* Si-N cleavage reaction in silicon nitride wet etching by aqueous HF<sub>2</sub>⁻ (model cluster Si(NHSiH<sub>3</sub>)<sub>2</sub>(NH<sub>2</sub>)-NHSiH<sub>3</sub>), 3 further explicit waters, etchant at 1 mol/L, associative path: r²SCAN-D4/SMD//B3LYP-D4 (remark: this method missed its lab check) relative Gibbs energy of intermediate 3 (adduct, 25 °C, separated reactants = 0) 30.2 kJ mol⁻¹, Gibbs free energy of the fourth intermediate (adduct) relative to the separated reactants at 25 °C 3.2 kJ mol⁻¹
* the aqueous cleavage of the Si-N bond of SiF3-N(SiH3)2 (a cluster model of silicon nitride) by H2O2 (keeping its O-O bond), 3 further explicit waters, etchant at 1 mol/L, associative path: ωB97M-V/SMD//B3LYP-D4 (remark: this method missed its lab check) relative Gibbs energy of intermediate 3 (adduct, 25 °C, separated reactants = 0) 10.0 kJ mol⁻¹, free energy ΔG at 25 °C of transition state 4 (formation of the Si-O bond) relative to the free reactants 32.8 kJ mol⁻¹, Gibbs free energy of the fourth intermediate (adduct) relative to the separated reactants at 25 °C 25.0 kJ mol⁻¹, TS5 Gibbs energy minus the sum of the isolated reactant Gibbs energies (3 H transfers, T = 25 °C) 33.1 kJ mol⁻¹, relative free energy ΔG of the adduct IM5 at 25 °C (separated reactants taken as zero) 10.7 kJ mol⁻¹, Gibbs energy of the sixth transition state relative to the separated reactants (Si-N breaks and H transfer, 25 °C) 34.7 kJ/mol
* bond-breaking attack by aqueous F⁻, with NH<sub>4</sub>⁺ present, on the Si–C bond of the low-k SiOCH model cluster Si(OH)F<sub>2</sub>–CH<sub>3</sub>, 3 further explicit waters, etchant at 1 mol/L, its parts already together, associative path: DLPNO-CCSD(T)/CBS//B3LYP-D4 plus ωB97M-V/SMD solvation (remark: this method missed its lab check) relative Gibbs energy of intermediate 3 (adduct, 25 °C, separated reactants = 0) 60.1 kJ mol⁻¹, Gibbs energy of the fourth transition state relative to the separated reactants (Si-C breaks and H transfer, 25 °C) 160.5 kJ/mol, G<sub>rel</sub> of the product complex (25 °C, reference: infinitely separated reactants) -95.8 kJ mol⁻¹
* HF-mediated Si–O bond scission in aqueous SiF<sub>3</sub>-OHf(OH)<sub>3</sub> (a molecular model of hafnium silicate), 3 further explicit waters, etchant at 1 mol/L, associative path: PBE0-D3(BJ)/SMD//B3LYP-D4 (remark: this method missed its lab check; includes the metal's uptake of water; the metal may hold too few waters; forms with a further bridge, which can be much lower, were left out) relative Gibbs energy of intermediate 3 (adduct, 25 °C, separated reactants = 0) -37.3 kJ mol⁻¹, Gibbs free energy of the fourth intermediate (adduct) relative to the separated reactants at 25 °C -36.5 kJ mol⁻¹, ΔG of TS5 (Si–O cleavage) vs. separated reactants at 25 °C -12.3 kJ mol⁻¹, G<sub>rel</sub> of the product complex (25 °C, reference: infinitely separated reactants) -37.2 kJ mol⁻¹
* Si-N cleavage reaction in silicon nitride wet etching by aqueous HF<sub>2</sub>⁻ (model cluster Si(NHSiH<sub>3</sub>)F<sub>2</sub>-NHSiH<sub>3</sub>), 3 further explicit waters, etchant at 1 mol/L, associative path: LC-ωPBE-D3(BJ)/SMD//B3LYP-D4 (remark: this method missed its lab check) relative Gibbs energy of intermediate 3 (adduct, 25 °C, separated reactants = 0) 4.2 kJ mol⁻¹
* the aqueous cleavage of the Si-O bond of SiF-O at a corner of the prism Si6O9, on the edge between its two triangles, whose other corners bear H (a cluster model of SiO2) by water, 3 further explicit waters, in pure water, associative path: ωB97M-V/SMD//B3LYP-D4 (remark: this method missed its lab check) relative Gibbs energy of intermediate 3 (adduct, 25 °C, separated reactants = 0) 57.8 kJ mol⁻¹, relative Gibbs energy of TS4 (Si-O bond breaking, 25 °C, separated reactants set to zero) 59.6 kJ mol⁻¹, G<sub>rel</sub> of the product complex (25 °C, reference: infinitely separated reactants) 12.0 kJ mol⁻¹
* the aqueous cleavage of the Si-N bond of SiF3-NHSi(NH2)3 (a cluster model of silicon nitride) by water (helped by H3PO4), 3 further explicit waters, etchant at 1 mol/L, associative path: r²SCAN-D4/SMD//B3LYP-D4 (remark: this method missed its lab check) relative Gibbs energy of intermediate 3 (adduct, 25 °C, separated reactants = 0) -32.9 kJ mol⁻¹, relative Gibbs energy of TS4 (Si-N bond breaking, 25 °C, separated reactants set to zero) -34.8 kJ mol⁻¹, G<sub>rel</sub> of the product complex (25 °C, reference: infinitely separated reactants) -68.2 kJ mol⁻¹
* H<sub>3</sub>O⁺-assisted Si–O scission of Si(NH<sub>2</sub>)<sub>2</sub>(OH)-OSiH<sub>3</sub> (SiON cluster model) by H<sub>3</sub>PO<sub>4</sub> in water, 3 further explicit waters, etchant at 1 mol/L, its parts already together, associative path: LC-ωPBE-D3(BJ)/SMD//B3LYP-D4 (remark: this method missed its lab check) relative Gibbs energy of intermediate 3 (adduct, 25 °C, separated reactants = 0) -26.8 kJ mol⁻¹, Gibbs free energy of the fourth intermediate (adduct) relative to the separated reactants at 25 °C -90.2 kJ mol⁻¹, Gibbs energy of the fifth transition state relative to the separated reactants (Si-O forms, 25 °C) -58.3 kJ/mol, relative free energy ΔG of the adduct IM5 at 25 °C (separated reactants taken as zero) -84.7 kJ mol⁻¹, G<sub>rel</sub> of intermediate 6 (adduct, 25 °C, zero at isolated reactants) -83.6 kJ mol⁻¹, relative Gibbs energy of adduct IM7 at 25 °C (separated reactants = 0) -68.7 kJ mol⁻¹
* the aqueous cleavage of the Si-N bond of Si(NH2)2(OH)-NH2 (a cluster model of silicon nitride) by HF with HCl, 3 further explicit waters, etchant at 1 mol/L, its parts already together, associative path: ωB97M-V/SMD//B3LYP-D4 (remark: this method missed its lab check) relative Gibbs energy of intermediate 3 (adduct, 25 °C, separated reactants = 0) -97.3 kJ mol⁻¹, free energy ΔG at 25 °C of transition state 4 (formation of the Si-F bond) relative to the free reactants -76.6 kJ mol⁻¹, Gibbs free energy of the fourth intermediate (adduct) relative to the separated reactants at 25 °C -170.9 kJ mol⁻¹, ΔG of TS5 (Si–N cleavage) vs. separated reactants at 25 °C -134.7 kJ mol⁻¹, G<sub>rel</sub> of the product complex (25 °C, reference: infinitely separated reactants) -173.2 kJ mol⁻¹
* the aqueous cleavage of the Si-N bond of SiF3-NHSiH3 (a cluster model of silicon nitride) by HF, 6 further explicit waters, etchant at 1 mol/L, associative path: r²SCAN-D4/SMD//B3LYP-D4 (remark: this method missed its lab check) relative Gibbs energy of intermediate 3 (adduct, 25 °C, separated reactants = 0) -55.7 kJ mol⁻¹, free energy of the fourth transition state (Si–N bond breaking with hydrogen transfer) with respect to the isolated reactants at 25 °C -23.0 kJ mol⁻¹, G<sub>rel</sub> of the product complex (25 °C, reference: infinitely separated reactants) -58.0 kJ mol⁻¹